Calculated properties

Crystal, Symmetry, Case, Functional, Remark, Result
wurtzite AlN with 33.3% In on the cation sublattice, -, "(0001) film, equibiaxial strain 0%, one SQS realization (Al32In16N48), single polarization domain", r2SCAN+rVV10, this method missed its lab check, "piezoelectric constant d33,f of a clamped film (along its normal) 3.93 pm/V"
amorphous Ga-Zn oxide (Ga:Zn = 1:2), -, "Zn atom (bonded to 4 O; 3.94 Å from the defect) at interstitial H (charge +1; as a hydroxyl; nearest metals Zn at 2.3 Å, Zn at 2.4 Å, Ga at 2.5 Å, Zn at 2.5 Å and Zn at 2.6 Å)", HSE06 on r2SCAN geometries, such values missed their lab check; a learned potential made the glass, quadrupole coupling C_Q of ⁶⁷Zn 23.7 MHz
clean C54-TiSi2(001), -, "reaction MoO2Br2 → MoOBr2* + O*, 10 Pa gas pressure, 1.57 nm² cell", transition-state theory on optB88-vdW//r2SCAN+rVV10, r2SCAN+rVV10 missed its lab check on sticking probabilities; a higher saddle may lie on the way; includes a rearrangement of the surface; other bonds change too; the slab has a lower form; with estimated vibrations, log10 of the rate constant of the reaction from the adsorbed state in s⁻¹ (250 °C) 9.9
nitrided SiO2 layer on (11-20)-oriented 4H-SiC, -, Si atom (bonded to 1 N at 1.89 Å and 2 C at 2.05 to 2.08 Å; 0.0 Å from the defect's centre; 0.4 Å into the 4H-SiC from the interface) at a Si dangling bond (backed by two C and one N) (charge -1; 0.4 Å into the 4H-SiC from the interface) in a stack, PBEsol ΔSCF on HSE06 geometries, atoms' shifts narrowly missed their lab check; one small model of the interface; the frozen core made Si's shifts 12% too large in test molecules, core-level Si 2p binding-energy shift (relative to the same atom without the defect) -1.83 eV; initial-state part of the Si 2p shift (relative to the same atom without the defect) -1.59 eV; final-state (screening) part of the Si 2p shift (relative to the same atom without the defect) -0.24 eV
"amorphous mixed oxide of indium, gallium and zinc in the atomic proportions 1:3:6", -, "O atom (bonded to 2 Ga and 1 Zn; 2.97 Å from the defect) at interstitial H (charge -1; as H on metal; nearest metals Ga at 1.6 Å, Ga at 2.3 Å, Zn at 2.6 Å, Zn at 3.1 Å and Zn at 3.3 Å)", HSE06 on r2SCAN geometries, such values missed their lab check; a learned potential made the glass; usually not the lowest form at this charge, quadrupole coupling C_Q of ¹⁷O 4.99 MHz
anatase polymorph of TiO2 with 1 O-site vacancy and substitution of 1 Ti by Sr per 8 formula units, -, "lowest-energy config. found, stress σ = 0, s.g. P1, ideal anatase axes a ≤ b", PBEsol on r2SCAN+rVV10 geometries, not checked against measurements; the anatase cell is probably only metastable; the anatase cell is partly reconstructed, mean Born effective charge of Ti along a 5.70 e; mean Born effective charge of Ti along b 4.91 e; mean Born effective charge of Ti along c 5.43 e; mean Born effective charge of Sr along a 2.45 e; mean Born effective charge of Sr along b 2.61 e; mean Born effective charge of Sr along c 2.93 e
"polar orthorhombic ZrO2 whose cation sites are 6.25% La and 6.25% Y, with 3.12% of the O sites vacant to compensate", -, "fully relaxed Zr28La2Y2O62 supercell, one special quasi-random structure", HSE06 on r2SCAN+rVV10 geometries, not checked against measurements; the polar phase is strongly distorted, calculated band gap (counting any defect levels) 5.18 eV
the reaction CH3CH2CH* → CH3CH2C* + H* on Ir(111), -, -, harmonic transition-state theory on optB88-vdW//rev-vdW-DF2, the same calculation in rev-vdW-DF2 missed its lab check on barriers; the saddle is mainly another motion than the bond's breaking, "log10 of the forward rate constant in s⁻¹ (200 °C) 12.0; log10 of the forward rate constant in s⁻¹ (300 °C) 12.1; log10 of the forward rate constant in s⁻¹ (400 °C) 12.2; log10 of the backward rate constant in s⁻¹ (300 °C, per site at unit coverages) 3.4"
amorphous Si-O-C network in which 9% of the atoms are C and none are H (model stoichiometry Si42C10O64), -, "reaction Si-O + NH3 → Si-NH2 + H-O of one molecule with one Si-O bond, pre-reaction complex at a representative 1.61 Å Si–O bond, attacked Si coordinated by 4 O, leaving O by 2 Si at 129° to that bond", r2SCAN+rVV10, the glass is a bond-switching model, Bader charge of the attacked Si 3.27 e; Bader charge of the leaving O -1.63 e; Bader charge of the molecule's N -1.19 e; Bader charge of the transferred H 0.40 e
SrMgIn3, "I-4m2, no. 119", at the r2SCAN equilibrium geometry, LAK + Boltzmann transport with a constant mean free path, the same calculation in r2SCAN missed its lab check; so anisotropic that a polycrystal's value can lie far from the mean, ordinary weak-field Hall coefficient at 295 K (negative if electron-like) (field along a) -1.44 ×10⁻¹⁰ m³/C; ordinary weak-field Hall coefficient at 295 K (negative if electron-like) (field along c) -0.532 ×10⁻¹⁰ m³/C; ordinary weak-field Hall coefficient at 295 K (negative if electron-like) (averaged over directions) -1.13 ×10⁻¹⁰ m³/C
an isolated pair of neutral Ar and Tc atoms, -, "lowest electronic state found, head-on collision, by centre-of-mass energy", scalar-relativistic MP2, not checked against measurements, distance of closest approach (at 1000 eV) 0.560 Å; distance of closest approach (at 3000 eV) 0.3833 Å
gas-phase reaction Ge(NEt2)2 → Ge(NEt2) + NEt2, -, -, CCSD(T)//PBE0-D3(BJ), not checked against measurements, bond dissociation enthalpy at 298 K 280.9 kJ/mol